Relaxed structures from a DFT study of Na on Al's site in InAlP2 (P-4m2)

They can include metastable forms and reference structures, such as a clean host or a free molecule. Learned potentials proposed many of the starting structures, and made any amorphous part.

A periodic cell (Al11In12NaP24, charge +2, net moment 2 μB), relaxed in HSE06:
48
Lattice="-4.0164 -8.0328 -5.6938 4.0164 -8.0328 5.6938 -8.0328 4.0164 5.6938" pbc="T T T"
Al -6.562 -6.01 -2.673
P -1.984 -8.06 -1.652
P -2.118 -12.072 -1.61
P -6.114 -8.01 -1.594
P -6.055 -4.017 -1.616
P -2.043 -3.941 -1.536
In -0.092 -12.188 -0.101
In -4.06 -7.947 -0.102
In -8.092 -4.108 -0.086
In -4.038 -4.03 -0.042
In 0.003 -8.239 0.127
In -0.11 -3.673 0.116
P -4.083 -9.985 1.426
P -8.087 -6.068 1.492
P -4.09 -6.016 1.51
P -0.087 -5.987 1.46
P -8.107 -2.132 1.496
P -4.071 -1.986 1.461
P -0.069 -10.252 1.601
P -0.057 -1.702 1.625
P -10.137 -2.495 2.394
Al -6.076 -10.032 2.749
Al -2.136 -10.04 2.787
Al -10.06 -6.054 2.798
Al -6.1 -6.039 2.808
Al -2.078 -6.038 2.795
Al 1.911 -6.023 2.772
Al -5.982 -2.02 2.791
Al -2.114 -1.979 2.811
Al 1.961 -10.014 2.904
P -6.079 -12.019 4.074
P -6.097 -8.07 4.097
P -2.116 -8.054 4.107
P 1.964 -7.955 4.144
P -6.109 -4.032 4.119
P -2.095 -4.007 4.059
P -6.149 0.006 4.136
Na -8.28 -1.924 4.287
In -0.084 -8.021 5.61
In -4.074 -4.041 5.643
In -0.11 -3.968 5.617
In -8.023 -11.765 5.686
In -4.13 -8.059 5.68
In -4.124 -0.053 5.672
P -0.219 -5.996 7.141
P -4.147 -6.041 7.199
P -4.093 -2.046 7.196
Al -2.183 -6.03 8.513

A periodic cell (Al11In12NaP24, charge +2), relaxed in HSE06 with forces of up to 0.13 eV/Å left:
48
Lattice="-4.0164 -8.0328 -5.6938 4.0164 -8.0328 5.6938 -8.0328 4.0164 5.6938" pbc="T T T"
Al -2.066 -9.972 -2.905
Al -6.562 -6.009 -2.679
P -2.096 -12.025 -1.659
P -6.104 -8.011 -1.598
P -1.999 -7.912 -1.585
P -2.006 -4.14 -1.587
P -6.152 -4.004 -1.559
In -4.083 -7.969 -0.053
In -4.095 -4.119 -0.065
In -0.15 -15.552 -0.049
In -0.154 -12.547 -0.048
In -8.212 -4.023 -0.016
In -0.007 -8.342 0.144
In -0.005 -3.72 0.147
P -4.078 -10.028 1.427
P -4.002 -2.025 1.391
P -0.096 -10.412 1.53
P -8.107 -6.014 1.512
P -4.117 -6.038 1.547
P -0.095 -6.035 1.469
P -0.062 -1.636 1.518
P -8.114 -1.996 1.577
P -10.091 -2.008 2.73
Al -5.91 -2.025 2.745
Al -2.119 -10.071 2.772
Al 1.934 -10.121 2.774
Al -6.068 -10.03 2.764
Al -6.129 -6.053 2.843
Al -2.087 -6.035 2.803
Al 1.901 -6.031 2.767
Al -2.064 -1.976 2.784
P 1.92 -8.073 4.034
P -6.155 -12.008 4.097
P -6.164 -8.076 4.114
P -2.117 -8.07 4.076
P -6.091 -4.034 4.124
P -2.083 -3.998 4.05
P -6.086 0.014 4.104
Na -8.01 -2.013 4.395
In -4.146 -8.024 5.613
In -0.078 -8.035 5.564
In -4.057 -4.005 5.641
In -0.069 -3.987 5.575
In -4.1 -0.007 5.694
P -0.203 -6.016 7.114
P -4.122 -6.036 7.164
P -4.088 -2.019 7.198
Al -2.165 -5.998 8.504

A periodic cell (Al11In12NaP24, charge +1, net moment 1 μB), relaxed in HSE06 with forces of up to 0.16 eV/Å left:
48
Lattice="-4.0164 -8.0328 -5.6938 4.0164 -8.0328 5.6938 -8.0328 4.0164 5.6938" pbc="T T T"
Al -6.477 -6.004 -2.766
P -2.085 -12.075 -1.624
P -1.936 -8.089 -1.63
P -6.094 -7.996 -1.612
P -6.065 -4.018 -1.626
P -2.03 -3.938 -1.533
In -4.036 -7.954 -0.106
In -8.131 -4.106 -0.116
In -4.038 -4.027 -0.051
In -0.155 -12.497 0.031
In -0.085 -15.507 0.077
In 0.004 -8.29 0.146
In -0.111 -3.624 0.119
P -4.087 -9.993 1.425
P -0.093 -5.986 1.439
P -8.088 -6.051 1.489
P -4.105 -6.019 1.511
P -8.067 -2.151 1.509
P -4.046 -1.973 1.451
P -0.066 -10.34 1.565
P -0.041 -1.614 1.583
P -10.086 -2.476 2.458
Al -6.076 -10.025 2.777
Al -2.113 -10.042 2.766
Al -10.073 -6.064 2.791
Al -6.114 -6.063 2.832
Al -2.08 -6.038 2.781
Al 1.891 -6.028 2.77
Al -5.96 -2.016 2.781
Al -2.072 -1.969 2.79
Al 1.937 -10.019 2.886
P -2.096 -4.003 4.049
P -6.169 -12.004 4.113
P -6.175 -8.075 4.141
P -2.144 -8.055 4.1
P 1.964 -7.978 4.111
P -6.113 -4.031 4.12
P -6.141 0.015 4.135
Na -8.239 -1.923 4.329
In -0.08 -8.01 5.574
In -4.073 -4.036 5.646
In -0.083 -3.971 5.584
In -4.168 -8.075 5.672
In -4.108 -0.037 5.664
P -0.22 -5.992 7.132
P -4.146 -6.048 7.194
P -4.091 -2.035 7.196
Al -2.183 -6.001 8.525

A periodic cell (Al11In12NaP24, net moment 2 μB), relaxed in HSE06:
48
Lattice="-4.0164 -8.0328 -5.6938 4.0164 -8.0328 5.6938 -8.0328 4.0164 5.6938" pbc="T T T"
Al -6.098 -6.033 -2.93
Na -1.984 -6.063 -2.599
P -2.02 -12.098 -1.56
P -6.04 -8.024 -1.584
P -6.052 -4.044 -1.609
P -2.016 -8.458 -1.285
P -2.021 -3.624 -1.319
In -0.027 -16.012 -0.001
In -0.009 -12.107 -0.007
In -4.119 -8.057 0.047
In -8.029 -8.02 -0.016
In -8.015 -3.959 0
In -4.131 -3.993 0.019
P -0.127 -14.058 1.532
P -0.01 -10.088 1.536
P -8.009 -6.006 1.52
P -4.026 -6.018 1.533
P 0.008 -6.019 1.514
P -7.883 -1.985 1.512
P -3.941 -1.977 1.54
P 0.037 -1.965 1.547
P -4.044 -10.076 1.571
Al -2.015 -10.041 2.839
Al -10.008 -6.141 2.79
Al -2 -6.018 2.81
Al -5.959 -1.989 2.79
Al -1.958 -2.012 2.839
Al -6.047 -10.049 2.872
Al -6.028 -6.032 2.854
P -6.02 -8.036 4.149
P -2.006 -8.014 4.09
P 1.992 -8 4.124
P -5.995 -3.999 4.11
P -1.995 -4.021 4.114
P -6.01 0.007 4.119
P -6.038 -12.044 4.169
In -3.987 -8.057 5.682
In -0.02 -8.021 5.664
In -7.935 -4.045 5.72
In -3.997 -4.007 5.671
In -0.007 -4.03 5.685
In -7.952 0.038 5.718
P -4.032 -6.018 7.202
P -0.097 -6.029 7.223
P -4.01 -2 7.221
Al -2.063 -6.002 8.546
Al -6.032 -5.921 8.471
Al -6.015 -2.013 8.507

A periodic cell (Al11In12NaP24, charge -1, net moment 1 μB), relaxed in HSE06:
48
Lattice="-4.0164 -8.0328 -5.6938 4.0164 -8.0328 5.6938 -8.0328 4.0164 5.6938" pbc="T T T"
Al -6.084 -6.018 -2.927
Na -1.991 -6.173 -2.719
P -2.011 -12.064 -1.56
P -6.035 -8.011 -1.568
P -6.009 -4.035 -1.6
P -2.021 -3.86 -1.482
P -1.996 -8.478 -1.233
In -0.01 -12.095 0.01
In -7.982 -3.978 -0.03
In -4.01 -3.938 -0.014
In -0.033 -3.932 -0.019
In -4.116 -8.023 0.07
P -0.155 -14.078 1.49
P -8.003 -6.007 1.528
P -4.015 -5.976 1.542
P 0.001 -5.969 1.513
P -7.859 -2.018 1.478
P -4.051 -10.065 1.57
P 0.007 -10.075 1.555
P -3.954 -1.962 1.571
P 0.036 -1.955 1.552
Al -2.011 -10.045 2.835
Al -10.016 -6.112 2.786
Al -1.993 -6.019 2.824
Al -5.968 -1.97 2.796
Al -1.958 -1.992 2.843
Al -6.054 -10.049 2.875
Al 1.994 -10.014 2.885
Al -6.015 -6.025 2.858
P -2.007 -8.021 4.103
P 1.975 -7.983 4.093
P -5.997 -3.991 4.121
P -1.999 -4.01 4.124
P -6.041 0.017 4.143
P -6.038 -12.047 4.166
P -6.021 -8.033 4.155
In -3.986 -8.055 5.705
In -0.005 -8.022 5.675
In 3.956 -7.994 5.666
In -4.002 -4.019 5.689
In -0.004 -4.026 5.686
In -4.027 0.017 5.672
In -7.916 -4.017 5.761
P -4.053 -6.016 7.236
P -0.09 -6.019 7.233
P -4.02 -1.993 7.224
Al -2.064 -6.008 8.548
Al -6.034 -1.991 8.513

A periodic cell (Al11In12NaP24, charge -2), relaxed in HSE06:
48
Lattice="-4.0164 -8.0328 -5.6938 4.0164 -8.0328 5.6938 -8.0328 4.0164 5.6938" pbc="T T T"
Al -6.097 -6.04 -2.921
Al -1.985 -10.07 -2.793
P -2.038 -12.091 -1.59
P -6.008 -4.058 -1.592
P -6.014 -8.015 -1.54
P -1.997 -8.226 -1.435
P -2.008 -3.838 -1.449
In -4.009 -12.051 0.007
In -0.056 -12.069 -0.01
In -3.992 -8.07 0.017
In -0.004 -8.09 0.012
In -8.022 -8.016 0.004
In -7.976 -3.995 -0.004
In -4.009 -3.961 -0.002
In -0.021 -3.951 0.011
P -0.213 -14.061 1.442
P -4.015 -6.012 1.528
P 0.002 -6.017 1.495
P -7.805 -2.002 1.453
P -4.056 -10.066 1.595
P 0.009 -10.08 1.57
P -8.018 -6.013 1.558
P -3.94 -1.978 1.587
P 0.059 -1.969 1.576
Al -2.008 -10.061 2.844
Al -1.989 -6.01 2.802
Na -10.039 -2.021 2.826
Al -5.953 -1.987 2.82
Al -6.046 -10.057 2.897
Al 1.979 -10.017 2.9
Al -6.007 -6.026 2.853
Al -1.94 -1.987 2.856
P -1.99 -8.01 4.088
P 1.969 -7.994 4.102
P -6.016 -4.007 4.141
P -1.996 -4.014 4.135
P -6.041 -12.059 4.192
P -6.025 -8.03 4.17
P -6.027 0.008 4.164
In -3.966 -8.047 5.688
In -0.009 -8.036 5.689
In 3.946 -8.018 5.689
In -4.011 -4.026 5.69
P -4.062 -6.025 7.243
P -0.111 -6.027 7.242
P -4.012 -2.01 7.238
Al -6.047 -2.01 8.506
Al -2.077 -6.019 8.562

A periodic cell (Al11In12NaP24, charge -1, net moment 1 μB), relaxed in HSE06:
48
Lattice="-4.0164 -8.0328 -5.6938 4.0164 -8.0328 5.6938 -8.0328 4.0164 5.6938" pbc="T T T"
Al -6.093 -6.057 -2.922
Al -1.979 -10.063 -2.802
Na -2 -5.852 -2.726
P -2.037 -12.094 -1.594
P -6.019 -8.039 -1.556
P -6.049 -4.063 -1.597
P -2.005 -8.18 -1.475
P -2.009 -3.562 -1.24
In -0.032 -16.032 0.017
In -0.051 -12.101 -0.027
In -3.994 -8.105 -0.006
In -8.014 -8.03 -0.001
In -8.016 -3.994 0.014
In -4.133 -4.022 0.048
P -0.164 -14.051 1.492
P -0.008 -10.095 1.538
P -4.019 -6.064 1.532
P 0.008 -6.066 1.508
P -8.023 -6.029 1.547
P -7.855 -1.993 1.477
P -4.048 -10.086 1.576
P -3.95 -1.991 1.562
P 0.049 -1.973 1.576
Al -2.014 -10.067 2.835
Al -6.02 -6.049 2.848
Al -1.993 -6.022 2.804
Al -5.972 -2.012 2.806
Al -6.042 -10.067 2.873
Al -1.955 -2.013 2.852
P -1.993 -8.026 4.079
P 1.99 -8.011 4.13
P -6.015 -4.025 4.124
P -1.997 -4.032 4.126
P -6.011 -0.009 4.136
P -6.045 -12.061 4.176
P -6.03 -8.051 4.153
In -3.974 -8.07 5.662
In -0.022 -8.038 5.676
In -8.041 -4.092 5.669
In -4.014 -4.028 5.669
In 0.006 -4.037 5.689
In -7.937 0.019 5.763
P -4.037 -6.039 7.21
P -0.101 -6.041 7.234
P -4.012 -2.024 7.227
Al -6.045 -5.931 8.475
Al -6.029 -2.022 8.509
Al -2.067 -6.02 8.556

A periodic cell (Al11In12NaP24, charge +4), relaxed in DD-RSH-CAM:
48
Lattice="-4.0164 -8.0328 -5.6938 4.0164 -8.0328 5.6938 -8.0328 4.0164 5.6938" pbc="T T T"
Al -6.629 -6.005 -2.582
P -2.189 -12.015 -1.671
P -6.109 -8.019 -1.591
P -2.017 -7.892 -1.598
P -2.007 -4.163 -1.611
P -6.146 -3.991 -1.541
In -4.092 -7.95 -0.055
In -4.08 -4.123 -0.078
In -8.155 -4.018 0.052
In -0.021 -8.254 0.177
In -0.014 -3.808 0.172
P -4.102 -9.993 1.448
P -4.029 -2.055 1.405
P -8.09 -6.034 1.535
P -4.087 -6.025 1.542
P -0.085 -6.031 1.527
P -0.132 -10.29 1.631
P -8.134 -1.99 1.603
P -0.09 -1.758 1.611
Al -6.101 -10.027 2.734
P -10.12 -2.011 2.713
Al -2.2 -10.049 2.832
Al -6.082 -6.008 2.811
Al -2.094 -6.028 2.831
Al -10.071 -5.924 2.786
Al -5.926 -2.032 2.761
Al -2.146 -1.991 2.827
P -6.01 -12.032 4.036
P 1.843 -8.082 4.006
P -6.038 -8.058 4.066
P -2.109 -8.052 4.1
P -6.116 -4.036 4.137
P -2.093 -4.003 4.07
P -6.101 0.002 4.119
Na -8.014 -2.018 4.384
In -8.132 -7.768 5.326
In -0.105 -8.059 5.623
In -4.076 -4.013 5.638
In -0.126 -3.963 5.64
In -4.092 -8.017 5.678
In -4.105 -0.011 5.694
P -0.163 -6.021 7.117
P -4.104 -6.016 7.192
P -4.092 -2.024 7.194
Al -6.087 -2.01 8.449
Al -6.074 -6.14 8.458
Al -2.119 -6.055 8.475
In -4.094 -4.285 10.995

A periodic cell (Al11In12NaP24, charge +3, net moment 1 μB), relaxed in DD-RSH-CAM:
48
Lattice="-4.0164 -8.0328 -5.6938 4.0164 -8.0328 5.6938 -8.0328 4.0164 5.6938" pbc="T T T"
Al -2.043 -9.961 -2.897
Al -6.599 -6.006 -2.64
P -2.141 -12.033 -1.659
P -6.108 -8.013 -1.605
P -2.007 -7.898 -1.603
P -2.006 -4.159 -1.608
P -6.145 -3.999 -1.559
In -0.118 -12.256 -0.157
In -4.087 -7.956 -0.064
In -4.088 -4.126 -0.074
In -8.178 -4.02 0.015
In -0.012 -8.314 0.15
In -0.01 -3.749 0.149
P -4.085 -10.008 1.429
P -4.015 -2.041 1.395
P -8.099 -6.025 1.523
P -4.109 -6.036 1.548
P -0.092 -6.034 1.483
P -0.109 -10.357 1.587
P -8.123 -1.992 1.589
P -0.07 -1.694 1.572
Al -6.074 -10.027 2.742
P -10.099 -2.012 2.714
Al -5.919 -2.029 2.748
Al -2.156 -10.059 2.797
Al 1.951 -10.135 2.781
Al -6.115 -6.033 2.83
Al -2.088 -6.032 2.803
Al 1.911 -6.032 2.757
Al -2.103 -1.984 2.801
P 1.881 -8.067 4.03
P -2.092 -4.002 4.049
P -6.082 -12.011 4.066
P -6.098 -8.074 4.089
P -2.112 -8.058 4.078
P -6.104 -4.035 4.122
P -6.095 0.006 4.107
Na -8.003 -2.015 4.4
In -4.113 -8.019 5.643
In -0.1 -8.04 5.596
In -4.067 -4.006 5.64
In -0.105 -3.977 5.604
In -4.102 -0.013 5.692
P -0.203 -6.012 7.123
P -4.119 -6.024 7.181
P -4.091 -2.022 7.202
Al -2.16 -6.024 8.502
In -4.124 -3.8 11.22

A periodic cell (Al11In12NaP24, charge +2, net moment 2 μB), relaxed in DD-RSH-CAM:
48
Lattice="-4.0164 -8.0328 -5.6938 4.0164 -8.0328 5.6938 -8.0328 4.0164 5.6938" pbc="T T T"
Al -6.555 -6.009 -2.686
P -1.982 -8.055 -1.66
P -2.115 -12.074 -1.612
P -6.114 -8.008 -1.605
P -6.054 -4.018 -1.626
P -2.042 -3.95 -1.547
In -0.094 -12.214 -0.081
In -4.06 -7.944 -0.105
In -8.094 -4.111 -0.091
In -4.039 -4.033 -0.044
In 0.004 -8.246 0.13
In -0.108 -3.669 0.116
P -4.084 -9.983 1.429
P -8.086 -6.068 1.497
P -4.093 -6.017 1.518
P -0.087 -5.987 1.46
P -8.105 -2.133 1.498
P -4.071 -1.987 1.463
P -0.067 -10.26 1.612
P -0.056 -1.696 1.633
P -10.132 -2.485 2.396
Al -6.077 -10.031 2.75
Al -2.137 -10.04 2.786
Al -10.058 -6.055 2.8
Al -6.103 -6.04 2.812
Al -2.078 -6.037 2.792
Al 1.911 -6.024 2.773
Al -5.982 -2.02 2.79
Al -2.115 -1.979 2.81
Al 1.963 -10.013 2.908
P -6.086 -12.018 4.072
P -6.105 -8.071 4.096
P -2.117 -8.052 4.099
P 1.972 -7.954 4.145
P -6.113 -4.03 4.114
P -2.097 -4.007 4.05
P -6.151 0.004 4.13
Na -8.275 -1.926 4.291
In -0.083 -8.02 5.606
In -4.075 -4.04 5.642
In -0.111 -3.967 5.614
In -8.018 -11.738 5.708
In -4.132 -8.059 5.678
In -4.123 -0.052 5.67
P -0.224 -5.995 7.143
P -4.149 -6.041 7.203
P -4.093 -2.046 7.201
Al -2.186 -6.03 8.515

A periodic cell (Al11In12NaP24, charge +2), relaxed in DD-RSH-CAM with forces of up to 0.11 eV/Å left:
48
Lattice="-4.0164 -8.0328 -5.6938 4.0164 -8.0328 5.6938 -8.0328 4.0164 5.6938" pbc="T T T"
Al -2.064 -9.967 -2.9
Al -6.558 -6.007 -2.692
P -2.086 -12.023 -1.659
P -6.102 -8.007 -1.608
P -1.997 -7.901 -1.584
P -1.996 -4.156 -1.595
P -6.157 -4.004 -1.565
In -4.084 -7.969 -0.053
In -4.094 -4.127 -0.072
In -0.16 -15.559 -0.045
In -0.153 -12.54 -0.028
In -8.218 -4.019 -0.011
In -0.008 -8.348 0.145
In 0.001 -3.721 0.152
P -4.082 -10.03 1.429
P -3.999 -2.03 1.39
P -8.108 -6.015 1.518
P -0.096 -6.038 1.473
P -0.063 -1.63 1.532
P -0.096 -10.411 1.55
P -4.119 -6.04 1.554
P -8.111 -1.987 1.583
P -10.077 -2.003 2.731
Al -5.909 -2.026 2.737
Al -2.126 -10.072 2.773
Al 1.941 -10.128 2.774
Al -6.07 -10.028 2.762
Al -6.132 -6.056 2.843
Al -2.087 -6.036 2.802
Al 1.9 -6.029 2.766
Al -2.066 -1.978 2.787
P 1.918 -8.078 4.023
P -2.086 -4 4.043
P -6.16 -12.002 4.093
P -6.171 -8.077 4.113
P -2.119 -8.072 4.068
P -6.092 -4.035 4.114
P -6.09 0.012 4.094
Na -7.991 -2.02 4.403
In -4.149 -8.021 5.609
In -0.082 -8.034 5.563
In -4.059 -4.003 5.639
In -0.068 -3.987 5.57
In -4.1 -0.005 5.689
P -0.21 -6.012 7.116
P -4.119 -6.034 7.167
P -4.09 -2.017 7.2
Al -2.167 -5.994 8.508

A periodic cell (Al11In12NaP24, charge +1, net moment 1 μB), relaxed in DD-RSH-CAM:
48
Lattice="-4.0164 -8.0328 -5.6938 4.0164 -8.0328 5.6938 -8.0328 4.0164 5.6938" pbc="T T T"
Al -6.475 -6.004 -2.77
P -2.09 -12.07 -1.628
P -1.943 -8.085 -1.627
P -6.097 -7.993 -1.618
P -6.071 -4.021 -1.63
P -2.032 -3.949 -1.537
In -4.045 -7.953 -0.102
In -8.13 -4.108 -0.11
In -4.045 -4.029 -0.051
In -0.155 -12.489 0.032
In -0.083 -15.515 0.078
In 0.012 -8.289 0.14
In -0.106 -3.625 0.115
P -4.086 -9.995 1.431
P -0.096 -5.988 1.444
P -8.088 -6.058 1.493
P -4.106 -6.017 1.519
P -8.065 -2.14 1.508
P -4.046 -1.975 1.456
P -0.067 -10.332 1.573
P -0.042 -1.62 1.59
P -10.075 -2.48 2.463
Al -6.078 -10.027 2.773
Al -2.115 -10.045 2.769
Al -10.07 -6.059 2.792
Al -6.115 -6.062 2.832
Al -2.081 -6.035 2.784
Al 1.891 -6.023 2.769
Al -5.96 -2.018 2.781
Al -2.074 -1.966 2.791
Al 1.938 -10.023 2.892
P -2.092 -3.999 4.041
P -6.162 -12.002 4.109
P -6.174 -8.076 4.132
P -2.138 -8.056 4.09
P 1.958 -7.976 4.106
P -6.101 -4.03 4.115
P -6.14 0.015 4.124
Na -8.235 -1.925 4.327
In -0.084 -8.01 5.579
In -4.065 -4.037 5.646
In -0.087 -3.971 5.587
In -4.165 -8.069 5.667
In -4.108 -0.039 5.661
P -0.224 -5.991 7.139
P -4.149 -6.048 7.2
P -4.093 -2.036 7.198
Al -2.187 -5.999 8.525

A periodic cell (Al11In12NaP24, net moment 2 μB), relaxed in DD-RSH-CAM:
48
Lattice="-4.0164 -8.0328 -5.6938 4.0164 -8.0328 5.6938 -8.0328 4.0164 5.6938" pbc="T T T"
Al -6.1 -6.033 -2.93
Na -1.985 -6.065 -2.598
P -2.018 -12.099 -1.566
P -6.041 -8.024 -1.591
P -6.053 -4.044 -1.615
P -2.016 -8.454 -1.293
P -2.021 -3.63 -1.331
In -0.027 -16.013 0.001
In -0.008 -12.106 -0.007
In -4.118 -8.056 0.046
In -8.029 -8.019 -0.017
In -8.016 -3.96 0.001
In -4.13 -3.994 0.017
P -0.125 -14.057 1.542
P -0.009 -10.088 1.543
P -8.008 -6.006 1.525
P -4.026 -6.017 1.539
P 0.008 -6.02 1.519
P -7.885 -1.985 1.522
P -3.94 -1.977 1.546
P -4.044 -10.075 1.577
P 0.039 -1.965 1.554
Al -2.015 -10.041 2.839
Al -10.007 -6.14 2.792
Al -2 -6.018 2.81
Al -5.957 -1.989 2.79
Al -1.957 -2.013 2.839
Al -6.047 -10.049 2.872
Al -6.027 -6.032 2.854
P -6.02 -8.036 4.144
P -2.008 -8.014 4.085
P 1.992 -7.999 4.119
P -5.995 -3.999 4.104
P -1.994 -4.022 4.109
P -6.011 0.007 4.113
P -6.038 -12.044 4.164
In -3.987 -8.056 5.683
In -0.019 -8.022 5.664
In -7.935 -4.045 5.718
In -3.997 -4.007 5.67
In -0.005 -4.029 5.684
In -7.954 0.038 5.717
P -4.033 -6.018 7.208
P -0.099 -6.029 7.228
P -4.009 -2 7.226
Al -2.063 -6.001 8.547
Al -6.032 -5.923 8.472
Al -6.015 -2.013 8.506

A periodic cell (Al11In12NaP24, charge -1, net moment 1 μB), relaxed in DD-RSH-CAM:
48
Lattice="-4.0164 -8.0328 -5.6938 4.0164 -8.0328 5.6938 -8.0328 4.0164 5.6938" pbc="T T T"
Al -6.087 -6.019 -2.929
Na -1.99 -6.176 -2.712
P -2.011 -12.065 -1.565
P -6.036 -8.01 -1.576
P -6.011 -4.036 -1.607
P -2.023 -3.863 -1.493
P -1.997 -8.474 -1.243
In -0.01 -12.096 0.01
In -7.982 -3.975 -0.028
In -4.013 -3.939 -0.015
In -0.035 -3.931 -0.02
In -4.116 -8.023 0.067
P -0.148 -14.079 1.506
P -8.001 -6.006 1.532
P -4.015 -5.976 1.546
P 0.002 -5.968 1.517
P -7.865 -2.018 1.493
P -4.051 -10.065 1.576
P 0.006 -10.076 1.561
P -3.952 -1.964 1.577
P 0.039 -1.956 1.558
Al -2.011 -10.044 2.835
Al -10.013 -6.112 2.787
Al -1.993 -6.019 2.823
Al -5.966 -1.969 2.796
Al -1.956 -1.993 2.842
Al -6.054 -10.049 2.875
Al 1.994 -10.01 2.884
Al -6.014 -6.025 2.858
P -2.008 -8.021 4.097
P 1.975 -7.98 4.088
P -5.996 -3.991 4.113
P -1.998 -4.011 4.117
P -6.042 0.017 4.137
P -6.039 -12.046 4.163
P -6.02 -8.033 4.151
In -3.986 -8.056 5.707
In -0.006 -8.024 5.674
In 3.955 -7.993 5.668
In -4.001 -4.02 5.687
In -0.004 -4.026 5.687
In -4.027 0.017 5.672
In -7.917 -4.017 5.757
P -4.055 -6.017 7.241
P -0.094 -6.02 7.238
P -4.019 -1.994 7.228
Al -2.066 -6.007 8.549
Al -6.033 -1.99 8.511

A periodic cell (Al11In12NaP24, charge -2), relaxed in DD-RSH-CAM:
48
Lattice="-4.0164 -8.0328 -5.6938 4.0164 -8.0328 5.6938 -8.0328 4.0164 5.6938" pbc="T T T"
Al -6.099 -6.04 -2.922
Al -1.984 -10.071 -2.793
P -2.037 -12.092 -1.596
P -6.009 -4.059 -1.598
P -6.014 -8.015 -1.546
P -2.009 -3.842 -1.459
P -1.997 -8.222 -1.444
In -4.007 -12.051 0.007
In -0.057 -12.069 -0.009
In -3.992 -8.07 0.016
In -0.003 -8.09 0.011
In -8.022 -8.016 0.004
In -7.976 -3.994 -0.003
In -4.009 -3.961 -0.003
In -0.022 -3.951 0.009
P -0.211 -14.06 1.452
P -4.014 -6.012 1.533
P 0.001 -6.018 1.498
P -7.807 -2.002 1.464
P -4.056 -10.064 1.601
P 0.009 -10.08 1.576
P -8.017 -6.013 1.563
P -3.938 -1.98 1.593
P 0.061 -1.97 1.582
Al -2.009 -10.061 2.845
Al -1.989 -6.009 2.802
Na -10.04 -2.022 2.826
Al -5.95 -1.986 2.821
Al -6.046 -10.058 2.898
Al 1.979 -10.016 2.901
Al -6.006 -6.026 2.854
Al -1.938 -1.987 2.856
P -1.991 -8.009 4.082
P 1.97 -7.993 4.096
P -6.016 -4.006 4.135
P -1.996 -4.014 4.13
P -6.042 -12.059 4.189
P -6.025 -8.03 4.166
P -6.028 0.008 4.159
In -3.966 -8.048 5.689
In -0.009 -8.037 5.689
In 3.946 -8.018 5.69
In -4.011 -4.027 5.69
P -4.063 -6.026 7.249
P -0.114 -6.028 7.247
P -4.011 -2.01 7.243
Al -6.047 -2.01 8.505
Al -2.079 -6.018 8.563

A periodic cell (Al11In12NaP24, charge -1, net moment 1 μB), relaxed in DD-RSH-CAM:
48
Lattice="-4.0164 -8.0328 -5.6938 4.0164 -8.0328 5.6938 -8.0328 4.0164 5.6938" pbc="T T T"
Al -6.095 -6.057 -2.924
Al -1.977 -10.063 -2.802
Na -2 -5.849 -2.723
P -2.036 -12.094 -1.6
P -6.019 -8.038 -1.563
P -6.051 -4.064 -1.603
P -2.005 -8.176 -1.485
P -2.009 -3.564 -1.247
In -0.033 -16.031 0.018
In -0.051 -12.102 -0.026
In -3.994 -8.105 -0.007
In -8.014 -8.03 -0.002
In -8.016 -3.993 0.015
In -4.133 -4.023 0.046
P -0.161 -14.051 1.503
P -0.009 -10.095 1.543
P -4.018 -6.065 1.537
P 0.008 -6.068 1.512
P -7.859 -1.993 1.489
P -4.048 -10.085 1.582
P -8.022 -6.028 1.553
P -3.948 -1.992 1.568
P 0.051 -1.973 1.582
Al -2.014 -10.067 2.835
Al -6.019 -6.049 2.848
Al -1.993 -6.021 2.803
Al -5.97 -2.012 2.806
Al -6.042 -10.067 2.874
Al -1.954 -2.014 2.852
P -6.03 -8.051 4.148
P -1.993 -8.025 4.073
P 1.991 -8.01 4.124
P -6.015 -4.025 4.117
P -1.996 -4.032 4.121
P -6.011 -0.009 4.13
P -6.046 -12.061 4.172
In -3.973 -8.071 5.663
In -0.022 -8.039 5.675
In -8.041 -4.092 5.667
In -4.014 -4.028 5.669
In 0.007 -4.038 5.69
In -7.938 0.018 5.762
P -4.039 -6.04 7.215
P -0.104 -6.042 7.24
P -4.012 -2.024 7.232
Al -6.046 -5.931 8.476
Al -6.029 -2.022 8.508
Al -2.069 -6.02 8.556
